Relaxed structures from a DFT study of a free-standing (001) film of 6 cation layers cut from polar orthorhombic (Pca21) ZrO2; polar axis c, with 2 × (O added as a peroxide) on each face per 27 Å² cell, faces named by its polarization as cut

They can include metastable forms, forms that only their symmetry keeps from distorting, and reference structures, such as a clean host or a free molecule. Many lattices were held, and may come from another functional. Learned potentials proposed many of the starting structures, and made any amorphous part.

A film (28 O and 12 Zr atoms), relaxed in r2SCAN+rVV10:
40
Lattice="5.0622 0 0 0 5.2732 0 0 0 31" pbc="T T F"
O 1.844 4.411 7.02
O 4.305 0.761 7.812
O 0.316 1.799 7.846
O 2.499 3.709 8.116
Zr 1.041 5.21 8.693
Zr 3.742 2.382 9.106
O 2.35 0.997 9.805
O 0.024 3.852 9.846
O 4.895 1.157 10.533
O 2.74 3.355 10.733
Zr 4.009 4.801 11.493
Zr 1.41 2.061 11.603
O 2.379 0.417 12.332
O 0.049 3.462 12.608
O 0.015 0.826 13.204
O 2.465 3.074 13.262
Zr 1.44 4.676 14.037
Zr 4.017 2.234 14.311
O 2.71 0.725 14.924
O 5.057 3.818 15.297
O 2.535 3.549 15.771
O 4.956 1.329 16.021
Zr 3.613 5.09 16.662
Zr 1.079 2.705 17.005
O 2.37 1.149 17.565
O 0.012 4.274 17.955
O 2.537 3.956 18.386
O 0.187 1.814 18.745
Zr 1.476 0.256 19.322
Zr 3.998 3.145 19.656
O 2.76 1.557 20.221
O 5.005 4.762 20.554
O 2.477 4.382 21.069
O 4.954 2.25 21.385
Zr 3.759 0.652 21.908
Zr 1.076 3.537 22.357
O 2.408 1.907 22.868
O 0.355 0.141 23.191
O 4.35 4.37 23.252
O 1.998 2.762 23.98
